DFT results

| Compound | Case | Theory | Result |
|---|---|---|---|
| O at an interstitial site in the Σ9(114)[1-10] symmetric tilt grain boundary of bcc Mo | 0.21 nm² of GB area per O atom, stretched perpendicular to the GB plane at 0 K, in-plane lattice parameters fixed, bicrystal of 36 sites, 4.5 Å minimum width, GBs 14 Å apart, strain measured from the undoped bicrystal length, tension taken as positive | r²SCAN | normal stress at 0% strain -7.0 GPa; normal stress at 3% strain 4.9 GPa; normal stress at 6% strain 14.6 GPa; normal stress at 9% strain 21.8 GPa; normal stress at 9.75% strain 18.7 GPa; normal stress at 10.5% strain 19.2 GPa |
| Σ11 (113)[1-10] symmetric tilt grain boundary in fcc Cu | uniaxial strain along the GB normal at 0 K with no lateral strain, 22-site bicrystal supercell, shortest dimension 2.5 Å, 12 Å between GBs, E$_{cut}$ = 450 eV, zero strain at the clean bicrystal length, positive in tension | PBEsol | normal stress at 18% strain 22.2 GPa; normal stress at 21% strain 23.4 GPa; normal stress at 22.5% strain 23.7 GPa |